{"formula": "BiO6Sr2Ta", "sg": "No. 148", "case": "(0001) in-plane biaxial strain of +3%", "xc": "DFT-PBEsol", "atomic volume [Å³/atom]": 15}
{"formula": "NPbSbSn", "sg": "No. 156", "xc": "DFT-PBEsol", "theoretical electronic band gap [eV]": 0.0}
{"formula": "K2Te3", "sg": "Pnma", "xc": "PBE+D3(BJ)", "m_h* (harmonic average over directions) [mₑ]": 1.262}
{"formula": "HgSe2Zn", "sg": "No. 156", "case": "(0001) in-plane biaxial strain of +1.6%", "xc": "DFT-r2SCAN", "E_strain [meV atom⁻¹]": 3.683, "half-trace of the in-plane stress tensor (compression negative) [GPa]": 1.435}
{"formula": "Mo2S7SeSn2", "sg": "No. 156", "case": "+0.5% strain applied along the [11-20] axis", "xc": "DFT (LDA)", "atomic volume [Å³/atom]": 19}
{"formula": "Al2AsGa3Sb4", "sg": "No. 44", "xc": "DFT-PBEsol", "cell length a [Å]": 4.282, "b lattice parameter [Å]": 4.284, "c-axis lattice parameter [Å]": 30.16, "volumetric mass density [g/cc]": 4.954, "mean distance to the closest neighbouring atom [Å]": 2.607, "shortest Sb–X distance (X in the first shell) [Å]": 2.633}
{"formula": "CsF2Na", "sg": "No. 123", "xc": "DFT-PBEsol", "volumetric mass density [g/cc]": 3.716, "mean distance to the closest neighbouring atom [Å]": 2.771, "cell length a [Å]": 3.954, "c-axis lattice parameter [Å]": 5.542, "Na-site bond length averaged over the 6 nearest neighbours [Å]": 2.788}
{"formula": "HfSe", "sg": "P-6m2", "case": "on the lattice of HfS", "xc": "DFT-r2SCAN", "N(E) within ~0.2 eV of E_F [states/eV per atom]": 0.070}